Within r²SCAN + T-matrix and Boltzmann transport, Be on C's site in 4H-SiC (P63mc) (4H polytype, quasi-cubic (k) C site, charge -2, no free-carrier scattering, 1e20 defects/cm³, averaged over directions) (remark: this method missed its lab check on dopants that give free carriers; the defect's scattering is probably a little low; the change in the bonds probably reaches beyond the atoms calculated) is found to have a lattice thermal conductivity at 300 K with a boundary scattering length of 20 nm of 25.5 W/(m K), a lattice thermal conductivity at 300 K with a boundary scattering length of 100 nm of 59.1 W/(m K) and a lattice thermal conductivity at 300 K with a boundary scattering length of 1000 nm of 132 W/(m K).

A C atom (in C5H7O2; bonded to H and 2 C) of reacted acetylacetone (enol) (split into C5H7O2 (on Mo) and H (on Mo)) on half-monolayer (2×1) phase of O in triply coordinated sites on Mo(110) (θ = 0.89 nm⁻²) was studied in RPBE ΔSCF on r²SCAN+rVV10 geometries (remark: its lab check passed, but had no case like this; other products may be lower), where its C 1s BE (vs. EF, one-point calibration to experiment) equals 284.17 eV.

Within rev-vdW-DF2, the reaction Rh(C2H5)(CO)2* → Rh(CO)2* + C2H5* on Rh(111) (remark: this method missed its lab check) is found to have an Ea from the adsorbed reactant of 0.43 eV.

Within HSE06 on r²SCAN geometries, a Ga atom (bonded to 4 O at 1.81 to 1.95 Å) (the lower in coupling of 2 such) in low-density amorphous InGaZnO4 (4.75 g/cm³) (defect-free quenched configuration #4) (remark: such values missed their lab check; a learned potential made the glass) is found to have a ⁷¹Ga quadrupolar coupling constant C_Q of 23.2 MHz.

Within rev-vdW-DF2, cyclo[CH(CH2CH3)CH2CH2CH2CH2] adsorbed on Al/Co-terminated CoAl(110) (remark: this method missed its lab check) is found to have an adsorption energy (negative values indicate binding) of -0.73 eV and a formation energy referenced to gas-phase CH4 and H2 of 3.91 eV.

interstitial In in amorphous SiO2 (Fermi energy at midgap) was studied in PBEsol on r²SCAN geometries (remark: not checked against measurements; a learned potential made the glass), where its lowest-energy charge state equals 1 e.

Within HSE06//r²SCAN+rVV10, the removal of one surface atom as AlF3(g) on OH-terminated amorphous Al2O3 (restructured, HF uptake of 3.6 molecules nm⁻²) (surface area of 1.11 nm² per cell) (remark: not checked against measurements; a rebuilt layer, which a real surface needn't reach; an upper bound; one patch of a glass that a learned potential made) is found to have a minimum removal energy over the sites sampled, any ligands coming from the surface of 5.17 eV.

Within ωB97M-V//r²SCAN+rVV10, the reaction Cd* + F* + CH3COOH(g) → Cd(CH3COO)* + HF(g) at a top Cd atom (originally bonded to 7 F) on CdF2(111) (1.50 nm² cell) (remark: not checked against measurements) is found to have a ΔE_uptake of the ligand of -0.29 eV.

gaseous RhOF (name: fluorooxorhodium) was studied in r²SCAN-D4//ωB97X-D3(BJ), where its ΔEel(triplet → quintet) equals 0.11 eV.

Within HSE06, Pt-site Fe in free-standing 1T-PtSe2 single layer (remark: such sites, shapes and spins missed their lab check) is found to have a nearest-neighbor Fe–Se distance in charge state -1 of 2.59 Å and a QB(Fe) at q = -1 of 1.23 e.

Within ωB97X-D3(BJ), the transition state of the gas-phase reaction HfCpCl3 + Si(OH)3(Si(OH)3) → Hf(Si(OH)3)CpCl2 + SiCl(OH)3 (singlet path; second reactant: a molecular model of an oxygen vacancy, which is an Si-Si bond; surface modeled: silica) (remark: another of the model's groups binds in the highest saddle, which may lie too low) is found to have a r_Si–Cl (forming bond) of 2.22 Å and a Mayer bond order of the incipient Si···Cl bond of 0.83.

Within r²SCAN+rVV10, a freestanding (101)-oriented tetragonal Hf0.5Zr0.5O2 (P42/nmc) thin film with a thickness of 6 cation layers (indexed on a 3.6 × 3.6 × 5.2 Å cell, Hf and Zr in alternate planes, bare, doped with 2 La for Hf and 1 O vacancy per 45 Å² cell, dopants in the outermost cation layer) (remark: not checked against measurements; the doped film is only metastable) is found to have a La dopant formation energy with hexagonal La2O3 as source and monoclinic HfO2 as sink of -1.101 eV per La and a doping-induced change in the vacuum level difference (dopant-side surface minus opposite surface) of -0.44 eV.